Compound	Space group	System	Functional	Remark	Result
wurtzite AlN	-	C-on-Al substitution (C_Al), net spin moment: 0 μB for charge -1, 1 μB for charge -2, metastable defect configuration for charge -1	DD-r2SCAN	it has rearranged away from the named sites; one charge is never the lowest (negative U); one vibration describes it poorly; from an extrapolated curve; such values missed their lab check	S (q = -2, from the q = -1 geometry) 67
the reaction SiHCl3* → SiHCl2* + Cl* on Si-terminated IrSi(011) (axes b < a < c) precovered with 19.1 Ir per nm²	-	1.57 nm² cell	harmonic transition-state theory on rev-vdW-DF2	this method missed its lab check on clean surfaces' barriers; an adsorbed state may be short-lived; the surface itself rearranges; the saddle is mainly another motion than the bond's breaking	log10 of the site-normalized backward rate constant in s⁻¹ at unit coverages, 300 °C -3.0
zero-bias MIM junction of FE ZrO2(001) (Pca2_1) with Rh(111) on both sides	-	tFE = 8 cation layers, Rh (fcc) strained to the FE, abrupt interfaces, single domain, P referenced to Fm-3m fluorite	LDA on r2SCAN+rVV10 geometries	the same calculation in r2SCAN+rVV10 missed its lab check; includes any change in the interface's bonding	switching-induced shift of the electron injection barrier (P away from minus toward the electrode) -0.64 eV
amorphous multicomponent oxide with In, Ga and Zn cations in a mole ratio of 1:4:1	-	O atom (bonded to 3 Ga; to 3 Ga and 1 Zn without the defect; 2.11 Å from the defect) at interstitial H (charge -1; as a hydroxyl; nearest metals Zn at 2.3 Å, Ga at 2.3 Å, In at 2.5 Å, Ga at 2.8 Å and Ga at 3.0 Å)	HSE06 on r2SCAN geometries	such values missed their lab check; a learned potential made the glass; metals trap two of the electrons, and in HSE06 such forms are almost never as stable as charge +1	¹⁷O quadrupolar coupling constant C_Q 4.79 MHz
Y in place of Hf at the 180° domain wall on (010) in polar orthorhombic (Pca21) HfO2	-	with the tetragonal pattern kept and the polar layers in register, at +1% biaxial strain across the polar axis, charge -1, defect at (0, 0, 0) of the non-polar parent's cell, one defect per 53 Å² of wall, wall moving with oxygen staying in its cation tetrahedron	HSE06 on r2SCAN+rVV10 geometries	not checked against measurements	ΔE‡ for motion of the undefected domain wall, same area of wall 0.318 eV
non-crystalline InGaZnO4	-	Ga atom (bonded to 4 O; 3.88 Å from the defect) at an O vacancy with one H 3.5 Å away (charge -1; as H on metal; the missing O was bonded to 3 In and 1 Zn; the metals nearest to the vacant site are Zn at 1.5 Å, Zn at 1.7 Å, Zn at 1.8 Å, Zn at 2.4 Å and Zn at 3.2 Å)	LAK on r2SCAN geometries	such values missed their lab check; a learned potential made the glass; metals trap two of the electrons, and in HSE06 such forms are almost never as stable as charge +1; includes a lasting rearrangement of the glass	⁷¹Ga NMR quadrupolar coupling parameter C_Q -9.3 MHz
amorphous GaZnO_x (Ga/Zn = 1/2)	-	O atom (bonded to 1 Ga and 3 Zn; 3.33 Å from the defect) at interstitial H (charge +1; as a hydroxyl; nearest metals Ga at 2.2 Å, Ga at 2.4 Å, Zn at 2.5 Å, Zn at 2.7 Å and Zn at 2.9 Å)	HSE06 on r2SCAN geometries	such values missed their lab check; a learned potential made the glass	¹⁷O quadrupolar coupling constant C_Q -3.09 MHz
ordered Hf0.5Zr0.5O2	Pc, no. 7	N-on-O substitution complexed with an Al-on-Hf substitution (N_O–Al_Hf), polar orthorhombic phase, Hf and Zr in alternate (001) planes, charge +3, spin 1/2, on the O site with 2 Hf and 1 Zr at a mean 2.11 Å, about C1 symmetry, nucleus: Al with 4 O at 1.79 to 1.89 Å, 1 N at 1.94 Å, 1 Hf at 2.91 Å and 1 Zr at 2.93 Å, part of the defect, 1.94 Å from the atom with the most spin	hybrid DFT (HSE06)	-	²⁷Al quadrupolar coupling constant 12.9 MHz; quadrupole asymmetry parameter 0.76; net unpaired spin inside the atomic Voronoi polyhedron 0.017 electrons; s-orbital spin population in the atom's PAW sphere 0.004 electrons; Np↑ − Np↓ in the atom's PAW sphere 0.008 electrons; Nd↑ − Nd↓ in the atom's PAW sphere 0.005 electrons
amorphous multicomponent oxide with In, Ga and Zn cations in a mole ratio of 1:3:6	-	In atom (bonded to 5 O; 3.73 Å from the defect) at an O vacancy (charge +2; the missing O was bonded to 3 In and 1 Zn; nearest metals Zn at 2.4 Å, In at 2.4 Å, In at 2.5 Å, In at 2.7 Å and In at 2.9 Å)	HSE06 on r2SCAN geometries	such values missed their lab check, which had only other elements; a learned potential made the glass; includes a lasting rearrangement of the glass	nuclear quadrupole interaction constant C_Q(¹¹⁵In) -190 MHz
β-Ga2O3	C2/m	In on Ga's site next to Mg on Ga's site, charge +1, spin 1, on the Ga site with 6 O at a mean 2.00 Å and the Ga site with 6 O at a mean 2.00 Å, about C1 symmetry, nucleus: Mg with 6 O at 1.96 to 2.15 Å, part of the defect, 2.15 Å from the atom with the most spin	r2SCAN on HSE06 geometries	-	magnesium-25 quadrupole coupling constant eQV_zz/h -9.01 MHz; net unpaired spin inside the atomic Voronoi polyhedron -0.009 electrons
amorphous multicomponent oxide with In, Ga and Zn cations in a mole ratio of 2:3:1	-	Ga atom (bonded to 5 O; 3.81 Å from the defect) at interstitial H (charge -1; as a hydroxyl; nearest metals In at 2.6 Å, Ga at 2.8 Å, In at 2.9 Å, Ga at 3.0 Å and In at 3.1 Å)	HSE06 on r2SCAN geometries	such values missed their lab check; a learned potential made the glass; metals trap two of the electrons, and in HSE06 such forms are almost never as stable as charge +1; includes a lasting rearrangement of the glass	⁷¹Ga NMR quadrupolar coupling parameter C_Q 10.0 MHz
hydroxylated (-111) surface of monoclinic ZrO2 with 4.5 bridging OH groups per nm²	-	band of the Hf-Cl stretch of Cl bonded to Hf (one mode per cell) at the reacting site before the step O-H* + O-HfCl3* → (O)2HfCl2* + HCl (earlier: HfCl4 binds at O-H and loses Cl as HCl), 1.3 nm² supercell	r2SCAN+rVV10	-	mean bond distance of the stretching bonds 2.385 Å; longitudinal interatomic force constant (Cartesian IFC) of the bond 10.6 eV/Å²
the reaction HCOOH* → HCO* + OH* on Ru(0001) precovered with 2.0 CH2CHCHCH2 per nm²	-	1.02 nm² cell	rev-vdW-DF2	not checked against measurements; an adsorbed state may be short-lived	surface reaction energy ΔE, each adsorbate in its own cell -0.48 eV
porous organosilicate glass (SiCOH) with a CH3:Si ratio of 2:3 (Si27C18O45H54 model)	-	reaction Si-CH3 + CH3OH → Si-OCH3 + CH4 of one molecule with one Si-CH3 bond, scission of a representative 1.83 Å bond, with 3 O and 1 C around the attacked silicon and 3 H and 1 Si around the leaving carbon, whose other bonds lie 110°, 110° and 112° from it	rev-vdW-DF2 on r2SCAN+rVV10 geometries	not checked against measurements; the glass is a bond-switching model	insertion energy of the intact molecule from the gas phase to a site beside the bond in the empty glass -0.48 eV
C	Fd-3m	Cl on C's site, net spin 2 μB at charge -1 and 1 μB at charge -2	hybrid DFT (HSE06)	such values missed their lab check	reorganization energy in charge state -1, from the optimized geometry of charge state -2 0.18 eV; S (q = -1, from the q = -2 geometry) 2.4; effective vibrational energy ħΩ of the charge -1 state along the -1/-2 configuration coordinate 73 meV; reorganization energy in charge state -2, from the optimized geometry of charge state -1 0.18 eV; S (q = -2, from the q = -1 geometry) 2.4; effective vibrational energy ħΩ of the charge -2 state along the -1/-2 configuration coordinate 76 meV
F-terminated m-HfO2(-111) (18.3 F nm⁻²)	-	ligand transfer F* + SiH4 → H* + SiH3F, which hands H to a top Hf atom (originally bonded to 5 F and 3 O), surface unit cell of 1.31 nm²	RPBE//r2SCAN+rVV10	not checked against measurements; the product has a lower form; the starting site has a lower form; the surface is metastable, as it has a lower form	reaction energy at infinite separation of both reactants and products 1.01 eV; desorption energy (E_des) of the gas-phase product -0.41 eV
clean β-Si3N4(10-10) surface	-	Al atom (in AlCl; bonded to Cl, and to 3 N of the surface) of reacted AlCl3 (split into AlCl (on N) and 2 × Cl (on Si)), surface concentration Γ = 0.76 nm⁻²	PBEsol ΔSCF on r2SCAN+rVV10 geometries	its lab check passed, but had no case like this; its calibration, in a metal, may not carry over; other products may be lower	Al 2p3/2 BE (vs. E_vac of the adsorbate-free surface, one-point calibration to experiment) 80.06 eV
an In vacancy near the interface of pseudomorphic In0.5Ga0.5As on InP(001)	-	0.8 Å into the InP from interface 1, at a site bonded to 2 As + 2 P	hybrid DFT (HSE06)	one site in one model; the defect moves or rebonds away from this site; this method missed its lab check	isotropic HFCC (69Ga) of the atom with the largest spin population, charge state 0 1962.2 MHz
amorphous GaZnO_x (Ga/Zn = 1/5)	-	Zn atom (bonded to 4 O; 3.92 Å from the defect) at interstitial H (charge -1; as a hydroxyl; nearest metals Ga at 2.4 Å, Zn at 2.4 Å, Zn at 2.8 Å, Zn at 3.0 Å and Zn at 3.1 Å)	HSE06 on r2SCAN geometries	such values missed their lab check; a learned potential made the glass; metals trap two of the electrons, and in HSE06 such forms are almost never as stable as charge +1; includes a lasting rearrangement of the glass; the sign means little, as η is near 1	nuclear quadrupole coupling constant C_Q of ⁶⁷Zn -17.9 MHz
first transition state in the aqueous oxidation of the Si-H bond of Si(OH)-H on an edge of a ten-atom cage cut from silicon and capped with H, as on a (100) face (a cluster model of silicon) by H2O2 with F⁻	-	3 further explicit waters, etchant at 1 mol/L, its parts already together, multistep oxidation; at this point: Si-O forms and H transfer	ωB97M-V/SMD//B3LYP-D4	-	Wiberg bond order between the central Si and the leaving H 0.87; IAO charge on the central Si atom 0.86 e; IAO-derived partial atomic charge on the H being displaced -0.18 e; Wiberg bond order of the Si–O bond being formed 0.30
reaction Ni(CH2CHCH2)(Cp)* → Ni(CH2CHCH2)* + (Cp)* on Ni/Si-terminated NiSi(111) precovered with 7.8 Ni per nm²	-	1.16 nm² surface supercell	r2SCAN+rVV10//rev-vdW-DF2	the same calculation in rev-vdW-DF2 missed its lab check on clean surfaces' barriers; only an estimate, as no saddle converged	energy of the activated complex relative to the reactant in the gas phase -4.15 eV
a shorted capacitor of polar (Pca21) Hf0.5Zr0.5O2 (001) between Mo(110) electrodes	-	8 cation planes thick, ordered alloy, bcc Mo strained to fit the film, abrupt single-domain model, polarization counted from cubic fluorite, with Ta in place of the metal of the electrode's first plane at its top interface, polarized toward the top interface	PBEsol on r2SCAN+rVV10 geometries	not checked against measurements	modification-induced shift of the top electron barrier height relative to the unmodified interface -0.24 eV
S_1 on Os(0001)	-	-	RPBE	the same calculation in r2SCAN+rVV10 missed its lab check on barriers	minimum activation energy for surface diffusion by hopping 0.573 eV
aqueous conversion of [Cr(C2H8NO)(OH)(H2O)4]³⁺ (octahedral, quartet, ligand bound by 1 alcohol OH, protonated at amine N and coordinated alcohol O) to [Cr(C2H7NO)(H2O)5]³⁺ (octahedral, quartet, ligand bound by 1 alcohol O, protonated at amine N)	-	balanced by liquid water; ligand, in any protonation state: ethanolamine	r2SCAN-D4/SMD//B3LYP-D4 with no outer waters	not checked against measurements	standard Gibbs energy difference (products − reactants) at 25 °C -4.2 kJ mol⁻¹
rearranged form of fluorinated α-Al2O3(1-102), with terminal F and bridging F, after adsorbing 1.6 HF per nm²	-	surface unit cell of 1.22 nm²	r2SCAN+rVV10	a rebuilt layer, which a real surface needn't reach; from a provisional projection	initial mean ICOHP of intact O–Al backbonds, surface O later bonded to 1 added H -6.64 eV; mean ICOHP of the intact O–Al back bonds after modification, for surface O bonded to 1 added H -5.95 eV
exchange reaction BHBr2(g) + SiH4(g) → BH2Br(g) + SiH3Br(g)	-	-	ωB97X-D3(BJ)	-	reaction entropy ΔSr (298 K, 1 bar) 12.5 J/(mol K); ΔZPE_rxn 3.5 kJ mol⁻¹
one Pb atom on free-standing monolayer 1T-PtSe2 with one Pt vacancy	-	where it lands from above, in a periodic sheet of 47 atoms	r2SCAN+rVV10	-	ε_HOMO relative to E_vac on the atom's side -5.06 eV; lowest unoccupied eigenvalue aligned to the electrostatic vacuum potential on the atom's side -4.36 eV
amorphous Al2O3 between TaN(001) electrodes with 4.8 more O per nm²	-	Ta atom (bonded to 5 N at 2.22 to 2.28 Å; 1.8 Å from the defect's centre; 4.4 Å into the electrode from the electrode's outer plane) at an N vacancy (4.4 Å into the electrode from the electrode's outer plane) in a stack	r2SCAN ΔSCF	atoms' shifts narrowly missed their lab check; one small model of the interface; the stack has a lower, rebuilt form	ΔBE (Ta 4f, Fermi-referenced solid minus vacuum-referenced TaF5 gas) -12.09 eV; Ta 4f core-electron binding energy (CEBE) minus its mean inside the electrode without the defect -0.35 eV
amorphous multicomponent oxide with In, Ga and Zn cations in a mole ratio of 10:1:1	-	H atom (neighbours In at 1.89 Å (which has 4 O), In at 2.02 Å (5 O); nearest O at 2.63 and 2.65 Å; H at 2.17 Å) at two interstitial H from a split H2 (charge 0; as one H on metal and a hydroxyl; the metals nearest to either H are In at 1.9 Å, In at 2.0 Å, In at 2.5 Å, In at 2.6 Å and In at 2.7 Å)	LAK on r2SCAN geometries	such values missed their lab check, which had only other elements; a learned potential made the glass	²H quadrupolar coupling constant (C_Q) 0.057 MHz; η (EFG) 0.12
the reaction WH2Cp2* + O* → WH2(Cp)* + cyclo[CH(O)CHCHCHCH]* on W(110)	-	-	harmonic transition-state theory on rev-vdW-DF2	this method missed its lab check on barriers; the saddle is only one stage's, and another may be higher; a lower path, on which other bonds change too, may exist; DFT didn't follow the whole path	log10 of the site-normalized backward rate constant in s⁻¹ at unit coverages, 300 °C 3.4
aqueous conversion of [Pb(C2HO4)(H2O)2]⁺ (distorted seesaw, singlet, ligand bound by 2 carboxyl O, protonated at carboxyl O) to [Pb(C2HO4)(H2O)4]⁺ (square pyramidal, singlet, ligand bound by 1 carboxyl O, protonated at carboxyl O)	-	balanced by liquid water; ligand, in any protonation state: oxalate	r2SCAN-D4/SMD//B3LYP-D4 with no outer waters	not checked against measurements	standard Gibbs energy difference (products − reactants) at 25 °C 11.8 kJ mol⁻¹
MgZn3Se4	P-43m	Ag on Mg's site, an ordered alloy, with the pure elements as reservoirs	hybrid DFT (HSE06)	not checked against measurements	ΔHf (EF = E_VBM + Eg/2) 2.84 eV; stable charge state q at midgap EF -1 e; E_form at the VBM (q = +1) 3.36 eV; E_form at the VBM (q = 0) 3.55 eV; E_form at the VBM (q = -1) 4.16 eV